Calculated properties

crystal, functional, remark, result
Mo2B(101) (CuAl2 type)/Ca(001) interface, r²SCAN+rVV10, -, "ideal work of separation 2.19 J/m^2; effective work of adhesion min(W_sep, 2γ_metal) 1.10 J/m^2; Young contact angle θY 0 degrees; interfacial distance 2.13 Å"
VTc(100)/PtP2(100) interface, r²SCAN+rVV10, this method failed a lab check: work of separation, ideal work of separation 4.34 J/m^2
P-6m2 NbN(10-10) on Pbcm PbO(100), r²SCAN+rVV10, this method failed a lab check: work of separation, ideal work of separation 0.44 J/m^2
Hf(0001)/YInO3(11-20) interface, r²SCAN+rVV10, this method failed a lab check: work of separation, ideal work of separation 3.67 J/m^2
TaN-terminated TaN(11−21) (ε-TaN structure)/Sn(100) interface, r²SCAN+rVV10, -, "ideal work of separation 1.79 J/m^2; effective work of adhesion min(W_sep, 2γ_metal) 1.19 J/m^2; Young contact angle θY 0 degrees; interfacial distance 2.51 Å"
Pb-terminated PbTiO3(100) (tetragonal perovskite type)/Ni(111) interface, r²SCAN+rVV10, this method failed a lab check: a work of adhesion's change between two substrates, "ideal work of separation 1.14 J/m^2; effective work of adhesion min(W_sep, 2γ_metal) 1.14 J/m^2; Young contact angle θY 123 degrees"
InGaSb2(100) [zincblende (110)]/TiO2(110) [P42/mnm] interface, r²SCAN+rVV10, -, ideal work of separation 0.72 J/m^2; shortest interatomic distance across the interface 2.26 Å; interfacial dipole energy -0.43 eV
HoAs(100)/Zn2SnO4(010) [spinel (110)] interface, r²SCAN+rVV10, this method failed a lab check: work of separation, ideal work of separation 1.66 J/m^2
LaInO3(001) (orthorhombic perovskite type)/Pt(111) interface, r²SCAN+rVV10, this method failed a lab check: a work of adhesion's change between two substrates, "ideal work of separation 1.79 J/m^2; effective work of adhesion min(W_sep, 2γ_metal) 1.79 J/m^2; Young contact angle θY 99 degrees"
PrPt2(100)/FeS2(100) interface, r²SCAN+rVV10, this method failed a lab check: work of separation, ideal work of separation 2.06 J/m^2
RuO2(110)/Y3TaO7(110) interface, r²SCAN+rVV10, this method failed a lab check: work of separation, ideal work of separation 1.70 J/m^2
NdGa2(0001)/GaP(110) interface, r²SCAN+rVV10, this method failed a lab check: work of separation, ideal work of separation 1.90 J/m^2
AuZn(111)/DyCl3(010) interface, r²SCAN+rVV10, this method failed a lab check: work of separation, ideal work of separation 0.34 J/m^2
WO3(010) (monoclinic tungsten trioxide type)/Pt3Sn(111) interface, r²SCAN+rVV10, this method failed a lab check: a work of adhesion's change between two substrates, "ideal work of separation 0.50 J/m^2; effective work of adhesion min(W_sep, 2γ_metal) 0.50 J/m^2; Young contact angle θY 135 degrees"
Fm-3m Pt(111) on R3m MoS2(0001), r²SCAN+rVV10, this method failed a lab check: work of separation, ideal work of separation 1.05 J/m^2
R-3 La4Ti3O12(01-12) on P42/mnm MgF2(101), r²SCAN+rVV10, -, ideal work of separation 1.39 J/m^2; shortest interatomic distance across the interface 1.97 Å; interfacial dipole energy -3.01 eV